amorphous HfO<sub>2</sub> surface with an OH density of 6.7 nm⁻², reaction C3H4F3S* → C3H3F3 + S* + H* at a full inhibitor layer of CF3C2H4SH (bound by CF3C2H4SH + OH* → C3H4SF3* + H2O; 3.3 per nm²), surface cell area 1.19 nm² by transition-state theory on ωB97M-V//r2SCAN+rVV10 (remark: r2SCAN+rVV10 missed its lab check on layers' densities and losses; one patch of a glass that a learned potential made; with estimated vibrations) => log10 of the rate constant of the forward reaction in s⁻¹ (250 °C) -7.4
model native oxide of W: a-WO<sub>3</sub>, 4.1 OH nm⁻², reaction C5H13O2Si* + H* → C3H8 + C2H6O2Si* at a full inhibitor layer of trimethoxy(propyl)silane (bound by Si(nPr)(OMe)3 + H* → SiC5H13O2* + CH4O; 2.0 per nm²), surface cell area 1.46 nm² by transition-state theory on rev-vdW-DF2//r2SCAN+rVV10 (remark: r2SCAN+rVV10 missed its lab check on layers' densities and losses; a higher saddle may lie on the way; a lower path may exist; one patch of a glass that a learned potential made; with estimated vibrations) => log10 of the rate constant of the forward reaction in s⁻¹ (250 °C) -6.4
pristine TiN(100), reaction C2F3O2* → C2F3O* + O* at a full inhibitor layer of CF3COOH (bound by CF3COOH → C2O2F3* + ½ H2; 5.6 per nm²), surface cell area 1.78 nm² by transition-state theory on rev-vdW-DF2//r2SCAN+rVV10 (remark: r2SCAN+rVV10 missed its lab check on layers' densities and losses; with estimated vibrations) => log10 of the rate constant of the forward reaction in s⁻¹ (250 °C) -12.3